Computed values

| crystal | symmetry | system | functional | result |
|---|---|---|---|---|
| CuInS2 | P63/mmc | - | SevenNet-l3i5 (machine-learned potential) | lowest ω_opt(Γ) (< 0 if imaginary) 14.75 cm⁻¹ |
| Cd3HgS2Se2 | Pmm2 | -0.75% biaxial strain in the (100) plane | MACE-MPA-0 (machine-learned potential) | strain energy E_s 0.670 meV/atom; average in-plane normal stress (+ tensile, − compressive) -0.506 GPa |
| Cd2AsCl | R-3m | pressure: 2 GPa | DFT (PBE) | volume strain ε_V -4.234 % |
| InGaO3 | R32 | (0001) in-plane biaxial strain of +1% | DFT-LDA | strain energy E_s 2.699 meV/atom; average in-plane normal stress (+ tensile, − compressive) 3.888 GPa |